Calculated properties

Calculations on C1 N3 Ti4 (Pm-3m) with LDA yield a magnetic moment of 0.0 μB per atom.
Calculations on mercurous nitrate (HgNO₃) (P2₁) with r2SCAN yield a magnetic moment of 0.0 μB per atom.
With PBEsol, we obtain for C2 N3 Ti8 (C2/m) a magnetic moment of 0.0 μB per atom.
Calculations on Ag2 Mg1 S4 Si1 (I-42m) with HSE06 yield a magnetic moment of 0.0 μB per atom.
With HSE06, we obtain for Hf1 Si53 (F-43m) a magnetic moment of 0.0 μB per atom.
With r2SCAN, we obtain for Be17 Ta2 (R-3m) a magnetic moment of 0.0 μB per atom.
With r2SCAN+U, we obtain for Ca12Fe3InAl4Zr8Si4O48 (C2) (remark: the magnetic order is undecided) a magnetic moment of 0.1 μB per atom.
Calculations on C2 Ta1 Ti1 (R-3m) with r2SCAN+rVV10 yield a magnetic moment of 0.0 μB per atom.
With r2SCAN, we obtain for Ge2 Mn5 Si1 (Cmcm) a magnetic moment of 1.8 μB per atom.
With r2SCAN, we obtain for Ag1 N48 Sc16 W15 (P1) (remark: the magnetic order is undecided) a magnetic moment of 0.0 μB per atom.
Calculations on Al1 Ir2 O6 (P321) with r2SCAN (remark: the magnetic order is undecided) yield a magnetic moment of 0.0 μB per atom.
Calculations on Ge1 I1 La1 (P-3m1) with r2SCAN+rVV10 yield a magnetic moment of 0.0 μB per atom.
With r2SCAN+U, we obtain for F5 Fe1 K2 (Pnma) a magnetic moment of 0.0 μB per atom.
Calculations on In1 Nd2 Ni2 (P4/mbm) with r2SCAN (remark: 4f moments left out) yield a magnetic moment of 0.0 μB per atom.
Calculations on Rh1 Sr3 Zn3 (C2/m) with r2SCAN+rVV10 yield a magnetic moment of 0.0 μB per atom.
With r2SCAN, we obtain for Zr2B (I4/mcm) a magnetic moment of 0.0 μB per atom.
With r2SCAN+rVV10, we obtain for Al2 N4 Si1 Zn1 (I-42m) a magnetic moment of 0.0 μB per atom.
With HSE06, we obtain for Li2 O11 Ta4 (R-3c) a magnetic moment of 0.0 μB per atom.
With r2SCANh, we obtain for PZT 50/50 (Pb₂ZrTiO₆) (I4mm) a magnetic moment of 0.0 μB per atom.
Calculations on Ag1 Se1 Te1 (P2/c) with r2SCAN+rVV10 yield a magnetic moment of 0.0 μB per atom.
With r2SCAN, we obtain for Gd1 O6 Rh1 Sr3 (R-3c) (remark: the magnetic order is undecided) a magnetic moment of 0.6 μB per atom.
Calculations on Fe4 Pt1 (I4/m) with r2SCAN yield a magnetic moment of 2.4 μB per atom.
Calculations on Ba1 Mn2 O7 Si2 (C2/c) with r2SCAN+U yield a magnetic moment of 0.0 μB per atom.
Calculations on Li4NpO5 (I4/m) with HSE06 yield a magnetic moment of 0.0 μB per atom.
With r2SCAN, we obtain for InGaN2 (Pna21) a magnetic moment of 0.0 μB per atom.
With r2SCAN, we obtain for Au1 Ni2 Sn4 (R-3m) a magnetic moment of 0.0 μB per atom.
With r2SCAN, we obtain for Nd2 Si3 Zn1 (Imm2) (remark: 4f moments left out) a magnetic moment of 0.0 μB per atom.
With r2SCAN, we obtain for Ce2MgCu2 (P4/mbm) (remark: the magnetic order is undecided) a magnetic moment of 0.0 μB per atom.
Calculations on Mn1 Ru1 Sb6 (C2/m) with r2SCAN (remark: the magnetic order is undecided) yield a magnetic moment of 0.4 μB per atom.
Calculations on Au6 Ba12 Pt1 (R-3) with r2SCAN+rVV10 yield a magnetic moment of 0.0 μB per atom.
With r2SCAN+rVV10, we obtain for ErBiTe3 (R3m) (remark: 4f moments left out) a magnetic moment of 0.0 μB per atom.
Calculations on B18 Mn1 W5 (P3m1) with r2SCAN yield a magnetic moment of 0.0 μB per atom.